[GAM] Ca6SO2Cl6 (P-31m, no. 162) (remark: doubtful: it includes the strain energy of another functional's geometry): Ca2SCl2–Ca2OCl2 mixing energy (P-3m1 endmembers as reference) = 29.76 meV per atom